Calculations on TiMoSe2Te2 (P2/m) with rVV10 yield a mean Mo-site bond distance (CN = 6) of 2.659 Å.
With DFT (r2SCAN), we obtain for NbMoCN (P21/m) a mean Mo-site bond distance (CN = 6) of 2.235 Å.
With DFT-PBEsol, we obtain for TaWMo2C4 (P2/m) a mean Mo-site bond distance (CN = 6) of 2.184 Å.
Calculations on W2MoN3 (Cm) with DFT (r2SCAN) yield a mean Mo-site bond distance (CN = 6) of 2.216 Å.
Calculations on Mo2SSeTe2 (Pm) with r2SCAN+rVV10 yield a mean Mo-site bond distance (CN = 6) of 2.635 Å.